Calculated properties

Formula, Space group, Case, Theory, Remark, Result
Al2NP, Pmn2_1, "+3% biaxial strain in the (001) plane, other dimensions held", LDA, doubtful: the gap is so narrow that the bands may be crossed or inverted, calculated band gap E_g 0.09 eV
LaRhAl4Si2, P4/mmm, -, MS2, -, volume per atom 17.9 Å^3/atom
Ir3CuAl4, P4/mmm, -, PBEsol, without LO-TO splitting, highest phonon wavenumber at q = 0 (without LO–TO splitting) 421 cm-1
HfTaCd, P4/nmm, on the lattice of HfTaAg, LDA (VWN), -, "near-Fermi-level density of states (DOS, window half-width ≈ 0.2 eV) 0.706 states/eV per atom"
ordered MgS0.5Se0.5, P-4m2, "+2.4% uniaxial strain along [001], other dimensions held", LDA, -, strain-induced change in total energy 2.725 meV/atom; σ_uniaxial (tensile > 0) 1.597 GPa
Ti7InN2, Fm-3m, -, SevenNet-0 (machine-learned potential), -, E_f -0.85 eV per atom
Pb3CdSe2Te2, R-3m, -, BEEF-vdW, doubtful: it includes the strain energy of another functional's geometry, E_f -0.45 eV per atom
ordered Y2S2.5Te0.5, C2/m, on the lattice of Bi4S5Te, HSE06, -, calculated band gap E_g 1.32 eV
HfPdCuSi2, I-4m2, -, PET-OMat-S (machine-learned potential), -, volume per atom 15.0 Å^3/atom
BeZnS2, Cm, -, PBEsol, -, "speed of sound (shear waves, polycrystal) 3.685 km s⁻¹; Debye temperature derived from elastic moduli 479.3 K"
ordered In0.5Ga0.5Te, Cm, -, GAM, doubtful: it relaxed to a cell whose proportions differ from the given one's by over 8%, volume per atom 39.1 Å^3/atom
Ca2GaAl, R3m, -, rVV10, "doubtful: differences from other cells or methods may come from unequal k-meshes, smearings or other settings; without LO-TO splitting", highest phonon wavenumber at q = 0 (without LO–TO splitting) 318 cm-1
AgTaSe3, Cmcm, -, PBEsol, -, "near-Fermi-level density of states (DOS, window half-width ≈ 0.2 eV) 0.095 states/eV per atom; modulus of rigidity (Hill average) 34.12 GPa; Hill-averaged Young's modulus 90.01 GPa; ν_VRH 0.319; longitudinal acoustic velocity (polycrystalline average) 3.888 km s⁻¹; speed of sound (shear waves, polycrystal) 2.003 km s⁻¹"
In2BiSe, R-3m, -, PBEsol, -, mass per unit volume 7.931 g/cm³; mean distance to the closest neighbouring atom 2.970 Å; unit-cell parameter a 4.173 Å; c 21.56 Å; ⟨d⟩ from the Se site to its 6 NNs 2.933 Å
ordered Cd0.5Zn0.5S0.5Se0.5, P3m1, -1.6% biaxial strain in the (0001) plane, PET-MAD-S 1.6 (machine-learned potential), -, strain-induced change in total energy 4.078 meV/atom; mean biaxial stress (tension positive) -1.722 GPa
PdPt3Se4, C2/m, -, SOGGA, -, E_f -0.14 eV per atom
ZrIrCuZn, I-4m2, on the lattice of ZrIrPtZn, HSE06, -, "near-Fermi-level density of states (DOS, window half-width ≈ 0.2 eV) 0.463 states/eV per atom; Fermi-surface average of v_F 3.692 10⁵ m/s"
K3ClBr2, P-3m1, at 1 GPa, LDA, -, ε_∞ (isotropic average) 2.616; directionally averaged long-wavelength refractive index 1.617; n_e − n_o -0.002
Pb2As2STe4, R3m, -, r²SCAN+rVV10, -, min. optical phonon freq. at Γ (imag. as negative) 19.32 cm-1
yttrium orthoaluminate, Pmc2_1, -, HSE06, -, calculated band gap E_g 6.10 eV
MnRh2Al3, P4/mmm, +2% biaxial strain in the (110) plane, r²SCAN+SOC, -, "near-Fermi-level density of states (DOS, window half-width ≈ 0.2 eV) 0.301 states/eV per atom; maximum spin magnetic moment on a single atom 3.102 μ_B; maximum absolute site-resolved orbital moment m_orb 0.002 μ_B"
Sr2Cu3Ge, R-3m, -, MACE-MPA-0 (machine-learned potential), -, volume per atom 20.5 Å^3/atom
Ti2NbAl5, Pmmm, -, vdW-DF-cx, -, "near-Fermi-level density of states (DOS, window half-width ≈ 0.2 eV) 0.431 states/eV per atom"
Hf2WAl3, R-3m, -, optB86b-vdW, -, volume per atom 17.4 Å^3/atom